{"formula": "OsO3", "sg": "Pm-3m", "xc": "DFT (LDA)", "remark": "doubtful", "average DOS within approximately ±0.2 eV of the Fermi level [states/eV per atom]": 0.353}
{"formula": "Li5InN2Te", "sg": "P4/mmm", "xc": "rSCAN", "directionally averaged hole effective mass (harmonic mean) [mₑ]": 0.687}
{"formula": "Ni4Co4CN", "sg": "P4/mmm", "xc": "MACE-MPA-0 (machine-learned potential)", "cell volume per atom [Å3/atom]": 10.2}
{"formula": "Cd2Zn2S3Se", "sg": "P3m1", "xc": "PET-OMAD-S (machine-learned potential)", "ΔH_f [eV/atom]": -0.67}
{"formula": "Ba2ScNbO6", "sg": "Pmm2", "case": "-1.2% biaxial strain in the (010) plane", "xc": "DFT-PBE", "directionally averaged hole effective mass (harmonic mean) [mₑ]": 1.609}
{"formula": "ordered Cd0.75Zn0.25S", "sg": "P3m1", "case": "+2.4% biaxial strain in the (0001) plane", "xc": "DFT-PBE", "directionally averaged hole effective mass (harmonic mean) [mₑ]": 0.339, "E_strain [meV/atom]": 8.004, "half-trace of the in-plane stress tensor (compression negative) [GPa]": 2.088}
{"formula": "GaAlPAs", "sg": "R3m", "xc": "SCAN", "calculated VBM–CBM gap [eV]": 1.56}
{"formula": "rocksalt SiC", "sg": "Fm-3m", "xc": "MS2", "remark": "doubtful: it includes the strain energy of another functional's geometry", "relative energy E_rel (reference: Cm structure) [meV/atom]": -121.2}
{"formula": "WC-type TaC", "xc": "DFT (LDA)", "average DOS within approximately ±0.2 eV of the Fermi level [states/eV per atom]": 0.783, "mean Fermi speed [10⁵ m/s]": 3.864}
{"formula": "Mg2Zn5O7", "sg": "R3m", "case": "+1% biaxial strain in the (10-10) plane, other dimensions held", "xc": "DFT-r2SCAN", "calculated direct band gap [eV]": 1.424}
{"formula": "LaYScAlO6", "sg": "I-4", "xc": "DFT-PBEsol", "ΔH_f [eV/atom]": -3.49}
{"formula": "Ga2Al4NAs5", "sg": "P3m1", "xc": "DFT-PBE", "ΔH_f [eV/atom]": -0.40}
{"formula": "Li2BaTa2O7", "sg": "I4/mmm", "case": "+1.5% uniaxial strain along [110]", "xc": "DFT-r2SCAN", "E_strain [meV/atom]": 2.094, "σ_uniaxial (tensile > 0) [GPa]": 3.850}
{"formula": "YSc2Al2N5", "sg": "Imm2", "xc": "r2SCAN+rVV10+SOC", "directionally averaged hole effective mass (harmonic mean) [mₑ]": 0.401}
{"formula": "Cu2InGaO4", "sg": "P-3m1", "case": "+1.5% uniaxial strain along [0001], other dimensions held", "xc": "DFT-PBEsol", "lowest zone-center optical phonon frequency (negative if imaginary) [cm-1]": 47.62}
{"formula": "NiPd", "sg": "P4/mmm", "case": "P4/mmm order with 22% unlike pairs", "xc": "MACE-MPA-0 (machine-learned potential)", "ΔH_f [eV/atom]": 0.02}